Crystal & Space group & System & Method & Remark & Result & experiment \\
\hline
cadmoselite (cadmium(II) selenide) & - & (11$\bar{2}$0) face, 6.4 Å film & r2SCAN & - & surface energy γ 0.35 J m⁻² & - \\
Cu (copper) & #225 & (110) face, 7.5 Å film & LDA & - & E$_{vac}$ − E$_{F}$ 4.85 eV & work function 4.45 eV (fcc, (110) face) \\
WMoTe$_{4}$ & #12 & - & rev-vdW-DF2 & doubtful & direction-averaged hole mass m$_{h}$ (harmonic mean) 1.521 mₑ & - \\
titania(B) & - & - & LAK & - & calculated bandgap energy 3.26 eV & band gap 3.0 eV (TiO2 (B), n-type) \\
ScHfCu$_{2}$ & #123 & (110) face, 4.5 Å film & PBEsol & - & surface energy γ 1.65 J m⁻² & - \\
Fe3Al & - & (110) film, about 8 Å thick, with Ru for the outermost Fe & r2SCAN & doubtful & E$_{vac}$ − E$_{F}$ 4.71 eV & - \\
WC-type niobium mononitride & - & vanadium atom occupying a niobium lattice site, 1 in 18 & PBEsol & - & cell length a 2.924 Å; lattice constant c 2.845 Å; ⟨d$_{NN}$⟩ (dopant site, 6-fold coordination) 2.174 Å; relative change in volume per atom -1.058 % & - \\
rock-salt ScN & Fm-3m & S substituting for N, 12.5% S & PBE & - & cell length a 4.603 Å; ⟨d$_{NN}$⟩ (dopant site, 6-fold coordination) 2.411 Å; relative change in volume per atom 6.204 % & - \\
Ga$_{2}$NAs & #156 & (11$\bar{2}$0) face, 3.6 Å film & PBE & - & surface energy γ 0.02 J m⁻² & - \\
Ni2CuInSb & P3m1 & neutral C interstitial, 30-atom cell, from the pure elements & PBEsol & doubtful & energy of formation 2.86 eV & - \\
Ni2GeSi & Pmc21 & - & PBEsol & doubtful: it includes the strain energy of another functional's geometry & E$_{form}$ -0.46 eV/atom & - \\
NaLiGa$_{2}$S$_{4}$ & #82 & - & PBEsol & - & volume 21.7 Å³/atom & - \\